Simulation summary

Crystal & Symmetry & Theory & Remark & net spin moment [μ_B/atom] \\
\hline
MnW$_2$S$_4$Se$_2$ & P3m1 & HSE12 & not the ground state & 0.33 \\
Cr$_3$VSeS$_5$ & P1 & PBEsol & not the ground state & 0.97 \\
AgPdEr$_2$ & P4/mmm & r²SCAN & - & 1.42 \\
InRhMn$_2$ & F$\bar{4}$3m & AM05 & not the ground state & 1.87 \\